Simulation summary

Within r2SCAN+SOC, electron transport in Rb₂SnCl₆ (Fm3̄m) is found to have a thermoelectric power (TEP) at 600 K with doping of 1e+18 per cubic centimetre of -493 μV K⁻¹, a thermoelectric power (TEP) at 600 K with doping of 1e+19 per cubic centimetre of -298 μV K⁻¹ and a thermoelectric power (TEP) at 600 K with doping of 1e+20 per cubic centimetre of -125 μV K⁻¹.